{"compound": "BaGe7P12", "space_group": "R-3", "method": "r2SCAN meta-GGA", "formation energy [eV per atom]": -0.22}